Q: What does r2SCAN + spin-orbit coupling give for SrS3 (Aea2)?
A: The spin splitting ΔE_VB is 0.00 meV and the spin splitting Δ_CB is 0.00 meV.

Q: What does r2SCAN+U give for CaO12Sr3V4 (#10)?
A: The average volume per atom is 11.3 Å^3/atom.

Task: estimate the HSE06 result for CrH2MgO10P2V (#2).
Answer: maximum absolute local magnetic moment on Cr (atomic-sphere integration) 2.47 Bohr magnetons and maximum absolute local magnetic moment on V (atomic-sphere integration) 1.56 Bohr magnetons

Q: What does HSE06 give for BLi2S4Sb (#31)?
A: The calculated minimum vertical gap between the valence and conduction bands is 2.27 eV, the calculated band gap in the presence of spin-orbit coupling is 1.77 eV and the calculated lowest direct energy gap with spin–orbit effects is 2.13 eV.